Simulation summary

NiCo (P-6m2) was studied in r2SCAN, where its electronic density of states near the Fermi level (within about 0.4 eV) equals 0.917 states/eV per atom, its spin polarization near E_F equals -70.65 % and its maximum spin magnetic moment on a single atom equals 1.944 μ_B. Measurements on NiCo (Fm-3m) find an ordered moment of 1.8 μB (for Co, neutron diffraction). Within PBEsol, Sn substituting for Ti in ZrTi2H4 (Fd-3m) (1 in 16) is found to have a calculated electronic gap between occupied and empty levels of 0.000 eV.